DFT results

At the r²SCAN+U level, triclinic VO2 (P-1) shows an electron density of states mass of 1.8 m_e, an effective density of conduction states at 300 K of 6.3e+19 per cm³, a distance to the next conduction band of its spin of 0.06 eV, a distance to the conduction bottom of the other spin of 0.86 eV, a hole mass of 6.6 m_e and a hole density of states mass of 7.4 m_e.

At the r2SCAN level, tetragonal Sr2Pd3CuAl4 (P-4m2) shows a wavelength (dip in reflectance) of 650 nm and a reflectance (dip in reflectance) of 71 %.

At the r2SCAN level, monoclinic IrSn3Ge (C2/m) shows a states at Fermi level with spin-orbit coupling of 0.26 per eV per atom.

At the r2SCAN level, monoclinic Ba3La2Ge4 (P2_1/c) shows a formation energy of -0.82 eV per atom.

At the HSE06 level, cubic Sr2IrNbO6 (Fm-3m) shows a calculated least direct gap of 3.15 eV, a calculated band gap with spin-orbit coupling of 2.82 eV and a calculated least direct gap with spin-orbit coupling of 2.97 eV.

According to r2SCAN, Sc6Rh2Ag (Immm) has a states at the Fermi level of 1.03 per eV per atom.

According to r2SCAN, Ba2Rh3PdSb4 (P-4m2) has a quadrupole coupling size (Pd) of 60.2 MHz and a highest NQR line (Pd) of 18.1 MHz.

According to r²SCAN+U, Li2Ba3UO6 (C2/m) has a formation energy of -2.84 eV per atom.